Simulation summary

Compound	Case	Method	Ti 3d character of the excess-electron orbital in the relaxed anion [%]	Cl 3p character of the excess-electron orbital in the relaxed anion [%]	Fraction of the excess-electron orbital not spanned by the occupied free-atom shells at the anion equilibrium geometry [%]	RMS radius of the excess-electron orbital in the relaxed anion [Å]
gaseous TiCl3(Me-amd)	name: trichloro(N,N'-dimethylacetamidinato)titanium	ωB97M-V//ωB97X-D3(BJ)	79	12	8	1.3